{"formula": "a-InGaZnO4 (cooling rate 270 K/ps)", "case": "Zn atom (neighbours O at 1.91, 1.95 and 2.00 Å; H at 1.69 Å; nearest metal Zn at 3.02 Å; 1.69 Å from the defect) at an O vacancy holding one H (charge -1; as H on metal; the missing O was bonded to 2 In and 2 Zn; nearest metals Zn at 1.7 Å, Zn at 1.9 Å, In at 2.7 Å, In at 2.7 Å and Ga at 3.2 Å)", "xc": "HSE06 ΔSCF on r2SCAN geometries", "remark": "not checked against measurements; a learned potential made the glass; metals trap two of the electrons, and in HSE06 such forms are almost never as stable as charge +1; includes a lasting rearrangement of the glass; without the cell's charged background, about 0.2 eV higher per unit of positive charge", "E_B(Zn 2p) − ⟨E_B(Zn 2p, defect-free film)⟩ [eV]": 0.08}